First-principles data

When an O atom (bonded to 1 In and 2 Zn at 1.82 to 2.14 Å) in low-density amorphous structure of InGaZnO4 at 5.53 grams per cubic centimetre (pristine, quenched model 2) is calculated with LAK on r2SCAN geometries (remark: such values missed their lab check; a learned potential made the glass), the ¹⁷O quadrupole coupling C_Q (eQV_zz/h) is 4.25 MHz.